Computed values

Compound & System & Functional & Remark & Isotropic ⁵⁷Fe hyperfine coupling constant A$_{iso}$ [MHz] & Anisotropic ⁵⁷Fe hyperfine coupling constant b (A∥ = a + 2b) [MHz] \\
\hline
anatase (titanium dioxide) & iron substitutional on titanium (Fe$_\text{Ti}$), charge +1, spin 3/2, about D2d symmetry, nucleus: Fe with 6 O at 1.85 to 1.86 Å, part of the defect and with the most spin & HSE06 & transition-metal guests' couplings missed their lab check; a lower, rearranged state exists; the orbital term is left out, and may be large & -15.0 & -0.01 \\
corundum (alumina) & iron substitutional on aluminum (Fe$_\text{Al}$), charge -2, spin 3/2, about C3 symmetry, nucleus: Fe with 6 O at 2.02 to 2.29 Å, part of the defect and with the most spin & r2SCAN on HSE06 geometries & transition-metal guests' couplings missed their lab check; the orbital term is left out, and may be large & -15.6 & 1.76 \\